MnV₈Hf₃ [#115]
functional: PBEsol
shear modulus: 23 GPa
Young's modulus of elasticity: 66 GPa

Fe₄SiAs₃(112̄0) slab [#194]
functional: r2SCAN
surface energy per unit area: 0.98 J/m2

ZrCaO [#164]
functional: r2SCAN
total magnetic moment per atom: 0.00 μB per atom

Pd₃B [#62]
functional: r2SCAN
crystal density: 10.78 g/cm^3
ΔE vs. competing phases: -8 meV atom⁻¹
cohesive energy Ec: 4.89 eV/atom
density of states at the Fermi level: 0.36 per eV per atom
lab value: density 10.925 g/cm³ (X-ray)

In₃Lu₂P₅ [#36]
functional: r2SCAN+rVV10
heat of formation: -0.66 eV/atom

BiAu₂ [#227]
functional: r2SCAN
total magnetic moment per atom: 0.00 μB per atom

Ga₃CuO₆ [#146]
functional: r2SCAN
crystal density: 6.37 g/cm^3
ΔE vs. competing phases: 51 meV atom⁻¹
cohesive energy Ec: 4.62 eV/atom

GeB₂Se₅ [#20]
functional: r2SCAN+rVV10
volume: 28.8 Å^3/atom

magnesium tetraborate [#63]
functional: HSE06
calculated direct gap Eg^dir: 9.12 eV

Sr₂Zn₂S₄O₁₂ [#2], without spin polarization
functional: r2SCAN
calculated Eg: 3.76 eV

boron carbide [#36]
functional: r2SCAN
volume: 7.2 Å^3/atom

RuCrO₄ [#14]
functional: r2SCAN
heat of formation: -1.68 eV/atom

YBiCo2Se5 [Cmcm]
functional: r2SCAN+rVV10
volume: 22.6 Å^3/atom

iron digermanide [#225]
functional: r2SCAN
incompressibility: 82 GPa

PmUSn3 [Immm]
functional: r2SCAN
heat of formation: -0.54 eV/atom

RuCrBaH₆ [#78]
functional: r2SCAN
volume: 11.4 Å^3/atom